[a test of r²SCAN's magnetic order (no splitting calculated)] Gd4Ga2O9 (P2_1/c, monoclinic) (remark: not an altermagnet, but too close in energy to one to be ranked): mean altermagnetic splitting in HSE06 = 0.000 eV
[a test of r²SCAN+U+rVV10's magnetic order (no splitting calculated)] wurtzite cobaltous oxide (P6_3mc, hexagonal) (remark: not an altermagnet): mean altermagnetic splitting in HSE06 = 0.000 eV
[a test of r²SCAN+rVV10's magnetic order (no splitting calculated)] K2Cu(C2O4)2·4H2O (P21/c) (remark: not an altermagnet): mean altermagnetic splitting in HSE06 = 0.000 eV
[a test of r²SCAN+U's magnetic order (no splitting calculated)] Cu3MgV4O14 (P1) (remark: not an altermagnet): mean altermagnetic splitting in HSE06 = 0.000 eV
[HSE06] Sr2CeMnO6 (P2_1/c, monoclinic): mean altermagnetic splitting in HSE06 = 0.016 eV
[a test of r²SCAN's magnetic order (no splitting calculated)] ZnCr2O4 (Fd-3m) (remark: not an altermagnet): mean altermagnetic splitting in HSE06 = 0.000 eV
[a test of r²SCAN+U's magnetic order (no splitting calculated)] SrMn2F6 (Pbcn) (remark: not an altermagnet, but too close in energy to one to be ranked): mean altermagnetic splitting in HSE06 = 0.000 eV
[a test of r²SCAN+rVV10's magnetic order (no splitting calculated)] Cu(CO3)(OH) (P6_3/m, hexagonal) (remark: not an altermagnet): mean altermagnetic splitting in HSE06 = 0.000 eV